PBE0-D3(BJ)//ωB97X-D3(BJ) gives the gas-phase dissociation c-C4H6F2 → C4H5F2 (SMILES FC1(F)[CH]CC1) + H (parent molecule: 1,1-difluorocyclobutane) (remark: not checked against measurements) a bond dissociation energy at 0 K of 4.12 eV.
r²SCAN-D4//ωB97X-D3(BJ) gives the gas-phase dissociation CuCp(PMe3) → CuCp + PMe3 (remark: not checked against measurements) a bond dissociation energy at 0 K of 2.65 eV.
B2GP-PLYP-D3(BJ)//ωB97X-D3(BJ) predicts that cleavage of the ZrO–H bond in gas-phase Zr(O)H (remark: not checked against measurements; a ground state's spin is unsure) has a bond dissociation energy at 0 K of 2.70 eV.
B2GP-PLYP-D3(BJ)//ωB97X-D3(BJ) gives the gas-phase dissociation BiCl3 → BiCl2 + Cl (remark: not checked against measurements) a bond dissociation energy at 0 K of 3.05 eV.
CCSD(T)//ωB97X-D3(BJ) predicts that the gas-phase dissociation Pt(CO)2(PH3) → Pt(CO)2 + PH3 (remark: not checked against measurements) has a bond dissociation energy at 0 K of 0.81 eV.
ωB97M-V//ωB97X-D3(BJ) gives the gas-phase dissociation GeMe3(iPr) → GeMe3 + iPr (remark: not checked against measurements) a bond dissociation energy at 0 K of 3.14 eV.
ωB97M-V//ωB97X-D3(BJ) gives cleavage of the TaF$_2$–H bond in gas-phase TaHF$_2$ (remark: not checked against measurements; a ground state's spin is unsure) a bond dissociation energy at 0 K of 3.24 eV.
ωB97M-V//ωB97X-D3(BJ) gives FeO(OH) → FeO + OH (gas phase) (remark: not checked against measurements; unsure, as CCSD(T) disagrees; the double hybrid and the other functionals disagree; a ground state's spin is unsure) a bond dissociation energy at 0 K of 3.77 eV.